First-principles data

gaseous PMe2, name: dimethylphosphorus
functional: B2GP-PLYP-D3(BJ)//ωB97X-D3(BJ)
remark: not checked against measurements
vertical ionization energy: 8.13 eV
adiabatic ionization energy: 7.92 eV
vertical electron affinity: 0.42 eV
adiabatic electron affinity: 0.51 eV
anion vertical detachment energy: 0.53 eV

gaseous FeBr2, name: iron dibromide
functional: B2GP-PLYP-D3(BJ)//ωB97X-D3(BJ)
remark: not checked against measurements
vertical ionization energy: 9.99 eV
adiabatic ionization energy: 9.84 eV

gaseous Zn(NHMe)2, name: bis(methylamido)zinc
functional: CCSD(T)//ωB97X-D3(BJ)
remark: not checked against measurements
vertical ionization energy: 8.26 eV
adiabatic ionization energy: 7.95 eV

gaseous GaHF2, name: difluorohydridogallium
functional: PBE0-D3(BJ)//ωB97X-D3(BJ)
vertical ionization energy: 13.00 eV

gaseous P(tBu)Cl2, name: (tert-butyl)dichlorophosphine
functional: ωB97M-V//ωB97X-D3(BJ)
vertical ionization energy: 9.25 eV

gaseous Ir(CO)(N2), name: carbonyl(dinitrogen)iridium
functional: B2GP-PLYP-D3(BJ)//ωB97X-D3(BJ)
remark: not checked against measurements
vertical ionization energy: 8.50 eV
adiabatic ionization energy: 8.49 eV

gaseous TeO2(OH), name: hydroxodioxotellurium
functional: CCSD(T)//ωB97X-D3(BJ)
remark: not checked against measurements
vertical ionization energy: 10.77 eV
adiabatic ionization energy (the cation is rearranged): 9.29 eV
vertical electron affinity: 3.76 eV
adiabatic electron affinity: 4.13 eV
anion vertical detachment energy: 4.28 eV

gaseous Sn(NMe2)4, name: tetrakis(dimethylamido)tin (TDMASn)
functional: r2SCAN-D4//ωB97X-D3(BJ)
remark: not checked against measurements
vertical ionization energy: 6.75 eV
adiabatic ionization energy: 6.77 eV
adiabatic electron affinity: 0.60 eV
anion vertical detachment energy: 1.45 eV

gaseous AlCl2(SMe), name: dichloro(methanethiolato)aluminium
functional: ωB97M-V//ωB97X-D3(BJ)
remark: not checked against measurements
vertical ionization energy: 9.76 eV
adiabatic ionization energy: 9.32 eV
adiabatic electron affinity: 0.96 eV
anion vertical detachment energy: 2.10 eV

gaseous GeCl3(OCH2CF3), name: trichloro(2,2,2-trifluoroethoxy)germane
functional: r2SCAN-D4//ωB97X-D3(BJ)
remark: not checked against measurements
vertical ionization energy: 10.74 eV
adiabatic ionization energy: 10.30 eV
vertical electron affinity: 0.49 eV
adiabatic electron affinity: 2.12 eV
anion vertical detachment energy: 3.69 eV

gaseous Ru(CNMe), name: (methyl isocyanide)ruthenium
functional: B2GP-PLYP-D3(BJ)//ωB97X-D3(BJ)
remark: not checked against measurements
vertical ionization energy: 6.49 eV
adiabatic ionization energy: 6.37 eV
vertical electron affinity: 0.38 eV

gaseous Al(NEt2), name: (diethylamido)aluminium
functional: CCSD(T)//ωB97X-D3(BJ)
vertical ionization energy: 7.89 eV

gaseous BH2, name: boron dihydride
functional: r2SCAN-D4//ωB97X-D3(BJ)
remark: not checked against measurements
vertical ionization energy: 9.33 eV
vertical electron affinity: 0.46 eV

gaseous CdS, name: cadmium monosulfide
functional: B2GP-PLYP-D3(BJ)//ωB97X-D3(BJ)
remark: not checked against measurements
vertical ionization energy: 8.29 eV
adiabatic ionization energy: 8.22 eV
vertical electron affinity: 2.23 eV
adiabatic electron affinity: 2.30 eV
anion vertical detachment energy: 2.32 eV

gaseous SiH3(NC4H8), name: (pyrrolidino)silane
functional: PBE0-D3(BJ)//ωB97X-D3(BJ)
remark: not checked against measurements
vertical ionization energy: 8.22 eV
adiabatic ionization energy: 7.60 eV

gaseous Ru(acac)2(CO), name: bis(acetylacetonato)(carbonyl)ruthenium
functional: PBE0-D3(BJ)//ωB97X-D3(BJ)
remark: not checked against measurements
vertical ionization energy: 7.08 eV
adiabatic ionization energy: 6.78 eV
adiabatic electron affinity: 1.04 eV
anion vertical detachment energy: 1.98 eV